DFT results

Calculations on Ti6AlBi (Amm2) with r2SCAN yield a density ρ of 6.11 g/cc.